According to r2SCAN+rVV10, HfNbC2 (R-3m) has a volume of 11.8 A^3/atom. At the r²SCAN level, triclinic RuSn15Bi16O56 (P-1) shows a volume of 13.8 A^3/atom. According to r²SCAN, tetragonal InSrP (P4/nmm) has a volume of 29.1 A^3/atom. According to r²SCAN, YAgSnSb (P4/nmm) has a volume of 24.3 A^3/atom. According to r²SCAN, CrIr7 (Fm-3m) has a volume of 14.1 A^3/atom. According to r²SCAN, orthorhombic GaY3O (Pnma) has a volume of 21.2 A^3/atom. At the r2SCAN+rVV10 level, ZrSnO4 (I41/a) shows a volume of 11.4 A^3/atom. At the r2SCAN+rVV10 level, monoclinic Cd2Si2SbP3 (C2) shows a volume of 23.0 A^3/atom.